## baddeleyite-type hafnia, N_i-Ti_Hf complex, net spin 0 μB at charge +3 and 1 μB at charge +2, in a metastable form at charge +3
r²SCAN results
total mass-weighted distortion ΔQ (+3/+2): 2.40 amu^½ Å
maximum atomic displacement between charge states +3 and +2: 0.15 Å

## 4H-silicon carbide (P6_3mc), Sc_Si-Sc_Si complex, on the quasi-cubic site of Si and the quasi-cubic site of Si, net spin 0 μB at charge 0 and 1 μB at charge -1, in a metastable form at charge -1
r²SCAN results
remark: the spin is unsure; may be a broken-symmetry spin state
total mass-weighted distortion ΔQ (0/-1): 0.97 amu^½ Å
maximum atomic displacement between charge states 0 and -1: 0.11 Å